IrRhZnAl (space group F-43m), -1.6% biaxial strain in the (110) plane; SevenNet-l3i5 (machine-learned potential); energy relative to the unstrained structure: 6.821 meV per atom; half-trace of the in-plane stress tensor (compression negative): -5.210 GPa